HfSiC2 [P63mc] (uniaxial [11-20] strain of -3%) was studied in HSE06@PBE, where its calculated bandgap equals 1.5 eV.